DFT results

Calculations on tetrataenite (FeNi) with r2SCAN meta-GGA yield an average QTAIM atomic volume of Fe of 10.7 Å3 and an average QTAIM atomic volume of Ni of 11.7 Å3.